Computed values

Compound; Space group; Case; Theory; Remark; Result
beta-Si3N4; -; Ca-on-Si substitution (Ca_Si); HSE06; -; "ZPL energy for electron capture by the -1 charge state 3.97 eV; lattice relaxation energy for electron capture by the -1 charge state 1.27 eV; E_em (radiative e⁻ capture, initial charge -1) 2.70 eV; photoluminescence linewidth at 300 K for recombination of a conduction-band electron with the defect in charge state -1 0.80 eV"
Al7BN8; Cm; Na on B's site, an ordered alloy; DD-RSH-CAM; -; "ZPL energy for electron capture by the -1 charge state 3.99 eV; lattice relaxation energy for electron capture by the -1 charge state 0.85 eV; mean phonon energy ħω for electron capture at q = -1 83 meV; lower bound on the Huang–Rhys factor S for electron capture in charge state -1 10.2; classical ΔE_b for nonradiative electron capture at charge -1 2.92 eV; E_em (radiative e⁻ capture, initial charge -1) 3.14 eV"
beta-Ga2O3; C2/m; interstitial W; r²SCAN with HSE06 band edges; "a lower state may be missing; an unsure finite-size correction"; "ZPL (h⁺ capture at q = +4) 2.15 eV; Franck-Condon shift d_FC for capture of a hole by a center of charge +4 0.91 eV; mean phonon energy ħω for hole capture at q = +4 76 meV; lower-bound Huang-Rhys factor for capture of a hole by the defect with charge +4 11.8; crossing-point barrier for nonradiative multiphonon hole capture by the center in charge state +4 0.43 eV; emission FWHM at 300 K for hole capture in charge state +4 0.65 eV"
ordered Ge0.25Si0.75; P-4m2; Br-on-Ge substitution (Br_Ge), ordered phase of the alloy; r²SCAN with HSE06 band edges; this method missed its lab check on levels; ZPL (h⁺ capture at q = 0) 0.72 eV
Si2ON2; Cmc2_1; S-on-O substitution (S_O); r²SCAN with HSE06 band edges; -; "ZPL (h⁺ capture at q = -2) 5.49 eV; Franck-Condon shift d_FC for capture of a hole by a center of charge -2 1.65 eV; mean phonon energy ħω for hole capture at q = -2 55 meV; crossing-point barrier for nonradiative multiphonon hole capture by the center in charge state -2 2.23 eV; emission FWHM at 300 K for hole capture in charge state -2 0.80 eV"
4H-SiC; P63mc; Ca on Si's site, on the 2a site with 4 C neighbours at a mean 1.88 Å; HSE06; -; "ZPL energy for electron capture by the -1 charge state 1.58 eV; lattice relaxation energy for electron capture by the -1 charge state 0.46 eV; mean phonon energy ħω for electron capture at q = -1 79 meV; lower bound on the Huang–Rhys factor S for electron capture in charge state -1 5.8; classical ΔE_b for nonradiative electron capture at charge -1 0.68 eV; E_em (radiative e⁻ capture, initial charge -1) 1.12 eV"
zinc-blende AlP; -; Ru-on-Al substitution (Ru_Al); HSE06; -; "ZPL energy for electron capture by the +1 charge state 1.15 eV; lattice relaxation energy for electron capture by the +1 charge state 0.25 eV; mean phonon energy ħω for electron capture at q = +1 39 meV; lower bound on the Huang–Rhys factor S for electron capture in charge state +1 6.5; classical ΔE_b for nonradiative electron capture at charge +1 0.80 eV; E_em (radiative e⁻ capture, initial charge +1) 0.90 eV"
2H-MoS2; P63/mmc; Bi on S's site; r²SCAN+rVV10 with HSE06 band edges; this method missed its lab check on levels; "ZPL energy for electron capture by the 0 charge state 1.14 eV; lattice relaxation energy for electron capture by the 0 charge state 0.06 eV; photoluminescence linewidth at 300 K for recombination of a conduction-band electron with the defect in charge state 0 0.13 eV"
In3AlAs4; P-43m; interstitial W, an ordered alloy; DD-RSH-CAM; "a lower state may be missing; this method missed its lab check on levels"; "ZPL energy for electron capture by the +3 charge state 0.65 eV; lattice relaxation energy for electron capture by the +3 charge state 0.30 eV; E_em (radiative e⁻ capture, initial charge +3) 0.35 eV; photoluminescence linewidth at 300 K for recombination of a conduction-band electron with the defect in charge state +3 0.29 eV"
tetragonal GeO2; -; Na-on-Ge substitution (Na_Ge); DD-RSH-CAM; -; "ZPL energy for electron capture by the -2 charge state 2.57 eV; lattice relaxation energy for electron capture by the -2 charge state 1.57 eV; mean phonon energy ħω for electron capture at q = -2 60 meV; lower bound on the Huang–Rhys factor S for electron capture in charge state -2 26.5; classical ΔE_b for nonradiative electron capture at charge -2 0.16 eV; E_em (radiative e⁻ capture, initial charge -2) 0.99 eV"
monoclinic HfO2; P2_1/c; Re-on-Hf substitution (Re_Hf); DD-RSH-CAM; -; "ZPL energy for electron capture by the +1 charge state 3.41 eV; lattice relaxation energy for electron capture by the +1 charge state 1.83 eV; mean phonon energy ħω for electron capture at q = +1 64 meV; lower bound on the Huang–Rhys factor S for electron capture in charge state +1 28.5; classical ΔE_b for nonradiative electron capture at charge +1 0.34 eV; E_em (radiative e⁻ capture, initial charge +1) 1.58 eV"
hawleyite (CdS); -; Cr-on-Cd substitution (Cr_Cd); DD-RSH-CAM; this method missed its lab check on levels; "ZPL energy for electron capture by the +1 charge state 1.88 eV; lattice relaxation energy for electron capture by the +1 charge state 0.60 eV; mean phonon energy ħω for electron capture at q = +1 34 meV; lower bound on the Huang–Rhys factor S for electron capture in charge state +1 17.4; classical ΔE_b for nonradiative electron capture at charge +1 0.68 eV; E_em (radiative e⁻ capture, initial charge +1) 1.28 eV"